Simulation summary

formula & case & functional & remark & only stable charge state within the gap of amorphous InGa$_{3}$Zn$_{2}$O$_{8}$ [e] \\
\hline
near-interface oxygen vacancy in a-HfO$_{2}$/a-InGa$_{3}$Zn$_{2}$O$_{8}$ & at a depth of 1.4 Å in amorphous InGa$_{3}$Zn$_{2}$O$_{8}$ from interface 1 & TASK & one site in one model; shallow levels aren't counted; includes a wider rearrangement of the stack; a lower structure may be missing & 2 \\